DFT results

At the r2SCAN on r2SCAN+rVV10 geometries level, a surface Mo atom (bonded to 2 O and 10 Mo, and to Cl of the adsorbate; 1.2 Å below the adsorbate-free surface's top heavy atom; one of 2 alike) beside reacted HfCl4 (split into Cl3Hf (on Mo and O) and Cl (on Mo)) on Mo(110), with half a layer of O in threefold hollows (2×1) (coverage 0.89 per nm²) (remark: other products may be lower) shows a Bader charge on Mo in the ground state of 0.69 e, a Mo Bader charge (core-hole state, incl. hole charge) of 0.23 e and an initial-state Mo 3d5/2 CLS range over like atoms (max − min) of 0.08 eV.